Formula; Symmetry; Theory; Compression modulus [GPa]
LiY2Ti2O5S2; #71; DFT-r2SCAN; 137